compound  symmetry  case  functional  remark  result
IrNiCuAl  F-43m  -  DFT-r2SCAN  -  lowest optical phonon at the zone centre (negative if imaginary) 174.6 cm⁻¹
ScAcTeO6  P312, #149  uniaxial strain ε = -2% along [0001]  DFT-r2SCAN  -  lowest optical phonon at the zone centre (negative if imaginary) 85.19 cm⁻¹
GaIn3Se2S2  Cm, #8  P = 6 GPa  r²SCAN+D3(BJ)  -  lowest optical phonon at the zone centre (negative if imaginary) 49.44 cm⁻¹
BaSrNBr  R-3m, #166  -  DFT-r2SCAN  -  lowest optical phonon at the zone centre (negative if imaginary) 36.04 cm⁻¹; mean electronic relative permittivity 4.800; long-wavelength refractive index (mean over directions) 2.191
Ni5Ta  Cmmm, #65  under biaxial strain of -1.5% in the (001) plane  DFT-r2SCAN  -  lowest optical phonon at the zone centre (negative if imaginary) 149.6 cm⁻¹
TaAg3S3Se  R3m, #160  -  PET-OMat-S (machine-learned potential)  -  lowest optical phonon at the zone centre (negative if imaginary) 42.20 cm⁻¹; mean lattice thermal conductivity at 300 K 2.140 W/(m K); lattice thermal conductivity across the c axis at 300 K 2.073 W/(m K); lattice thermal conductivity along the c axis at 300 K 2.274 W/(m K); mean lattice thermal conductivity at 300 K with a single isotope of each element 2.146 W/(m K)
CoC2N2S2  C2/m, #12  P = 2 GPa  rVV10  doubtful  lowest optical phonon at the zone centre (negative if imaginary) 87.16 cm⁻¹
TaYN2O  Pmc21, #26  -  DFT-r2SCAN  -  lowest optical phonon at the zone centre (negative if imaginary) 90.82 cm⁻¹; mean electronic relative permittivity 7.797; long-wavelength refractive index (mean over directions) 2.792
Zn2SiGeSe6  R3, #146  -  PET-OMat-S+D3(BJ) (machine-learned potential)  -  lowest optical phonon at the zone centre (negative if imaginary) 55.79 cm⁻¹
Cu3Au-type Cu3Pd  -  P = 3 GPa  DFT-r2SCAN  -  lowest optical phonon at the zone centre (negative if imaginary) 152.8 cm⁻¹
Al4P3As  R-3m, #166  -  MACE-MPA-0 (machine-learned potential)  -  lowest optical phonon at the zone centre (negative if imaginary) 87.25 cm⁻¹
InKO2  R-3m, #166  -  r²SCAN+D4  -  lowest optical phonon at the zone centre (negative if imaginary) 117.8 cm⁻¹; mean electronic relative permittivity 3.598; long-wavelength refractive index (mean over directions) 1.897; birefringence (extraordinary less ordinary index) -0.166